DFT results

Formula & Space group & Functional & Remark & Mixing energy relative to CdHgZn6Te8 and CdHgZn6Se8 in the Cm structure [meV atom⁻¹] \\
\hline
ordered Cd0.125Hg0.125Zn0.75Te0.875Se0.125 & Cm & AM05 & doubtful: it includes the strain energy of another functional's geometry & 8.268 \\